AuPS2 in Cm, +1.6% uniaxial strain along [001]
functional: MGGAC
calculated VBM–CBM gap: 0.80 eV

Cd2HgSe3 in Imm2
functional: HSE06
calculated VBM–CBM gap: 0.92 eV

Ag2Co5 in I4/mmm
functional: PBEsol+DMFT
calculated VBM–CBM gap: 0.00 eV

aluminium nitride in P4_2/mnm
functional: vdW-DF3-opt2
calculated VBM–CBM gap: 3.74 eV
experiment: AlN (2H, P63mc): band gap 6.2 eV (300 K)

magnesium metaphosphate in P-31m, on the lattice of MgAs2O6
functional: r²SCAN+D4
calculated VBM–CBM gap: 4.55 eV

SrAuAs in P63/mmc, on the lattice of SrAgAs
functional: r2SCAN
calculated VBM–CBM gap: 0.00 eV

ScAlIn in F-43m
functional: LDA+SOC
calculated VBM–CBM gap: 0.00 eV

V3Mo2 in Fmmm
functional: PBEsol+DMFT
calculated VBM–CBM gap: 0.00 eV

CdGaAsS in R3m, +2% biaxial strain in the (0001) plane
functional: GW (G0W0@HSE06)
calculated VBM–CBM gap: 1.62 eV

CdMnCr4Se8 in F-43m, on the lattice of MgMnCr4Se8
functional: HSE06
calculated VBM–CBM gap: 1.20 eV

MgPbC4N4S4 in I-4, on the lattice of MgHgC4N4S4
functional: HSE06
calculated VBM–CBM gap: 3.35 eV

Cd2SSe in P63mc
functional: GW (G0W0@HSE06)
calculated VBM–CBM gap: 2.00 eV

Sc2Se2Te in Immm
functional: GW (G0W0@r²SCAN)
calculated VBM–CBM gap: 1.85 eV

CaCdBr2 in R-3m
functional: PBEsol
calculated VBM–CBM gap: 1.65 eV

Cd2HgS2Te in Cm
functional: r2SCAN
calculated VBM–CBM gap: 0.45 eV

LiHfIrGe in F-43m, on the lattice of LiHfIrSn
functional: HSE06
calculated VBM–CBM gap: 1.19 eV